{"formula": "N on Si's site near the interface of SiO2 on Si(001) (model 3)", "case": "3.9 Å into the Si from interface 1", "xc": "HSE06 hybrid DFT", "remark": "one site in one model; shallow levels aren't counted", "equilibrium charge state at EF = E_VBM of Si [e]": 0.00, "most stable charge state for a Fermi level at the Si conduction-band edge [e]": -1}